DFT results

[transition-state theory on optB88-vdW//r2SCAN+rVV10] pristine (100) surface of TiN, tricarbonyl(trimethylenemethane)ruthenium adsorbed on a full inhibitor layer of 1-octanethiol (bound by OctSH → C8H17S* + ½ H2; 5.6 per nm²), in-plane cell area 1.78 nm², pressure of the gas 10 Pa (remark: not checked against measurements; with estimated vibrations): log10 θeq of the intact molecule at 250 °C, neglecting reactions = -10.5
[transition-state theory on ωB97M-V//r2SCAN+rVV10] amorphous HfO2 with 6.7 OH per nm², H2O adsorbed on a full inhibitor layer of butyltrihydroxysilane (bound by Si(nBu)(OH)3 + OH* → SiC4H11O3* + H2O; 4.2 per nm²), 1.19 nm² cell, gas at 10 Pa (remark: r2SCAN+rVV10 missed its lab check on layers' densities and losses; one patch of a glass that a learned potential made; the reference surface relaxed to a lower form): log10 θeq of the intact molecule at 250 °C, neglecting reactions = -4.5
[transition-state theory on rev-vdW-DF2//r2SCAN+rVV10] bare Ru(0001), (tert-butylimido)tris(dimethylamido)tantalum adsorbed on a full inhibitor layer of butanethiol (bound by BuSH → C4H9S* + ½ H2; 5.7 per nm²), less one molecule per cell,, 1.57 nm² cell, gas at 10 Pa (remark: not checked against measurements; with estimated vibrations): log10 θeq of the intact molecule at 250 °C, neglecting reactions = -10.4
[transition-state theory on r2SCAN+rVV10] clean Cu(110) surface, MoO2Cl2 adsorbed on a full inhibitor layer of (dimethylamino)trimethylsilane (bound by SiMe3(NMe2) → SiC5H14N* + ½ H2; 1.9 per nm²), in-plane cell area 1.08 nm², pressure of the gas 10 Pa (remark: not checked against measurements; with estimated vibrations): log10 θeq of the intact molecule at 400 °C, neglecting reactions = -0.6